Calculated properties

Calculations on CuAl2-type In2Ag with r2SCAN yield a mean energy of a set of vacancies of 0.56 eV.

Calculations on MnP-type RhSb with r2SCAN yield a mean energy of a set of vacancies of 1.08 eV.

With r2SCAN, we obtain for Mn2Rh (space group I4/mmm) a mean energy of a set of vacancies of 1.81 eV.

With r2SCAN, we obtain for A15 trivanadium silicide a mean energy of a set of vacancies of 2.39 eV.

Calculations on Ga3Ni4Ge (space group #146) with r2SCAN yield a mean energy of a set of vacancies of 0.77 eV.

Calculations on Cu4Sc3Si4 (space group #71) with r2SCAN yield a mean energy of a set of vacancies of 1.87 eV.

With r2SCAN, we obtain for Ni3Sc2Si4 (space group #64) a mean energy of a set of vacancies of 1.53 eV.

With r2SCAN, we obtain for AlGaFe (space group #47) a mean energy of a set of vacancies of 1.76 eV.